Calculated properties

Task: estimate the ωB97X-D3(BJ) result for the reactant complex of the gas-phase ligand exchange Ni(Me-amd)2 + AlH3 → NiH(Me-amd) + AlH2(Me-amd) (singlet; Me-amd: N,N'-dimethylacetamidinate) (remark: spin-contaminated).
Answer: Ni–N distance (bond broken in the reaction) 1.94 Å, Ni–N Mayer BO (bond cleaved in the reaction) 0.96, Al–H distance (bond broken in the reaction) 1.62 Å, Al–H Mayer BO (bond cleaved in the reaction) 0.88, r_Ni–H (bond formed during the reaction) 2.42 Å and Mayer bond order of the Ni–H bond formed in the reaction 0.06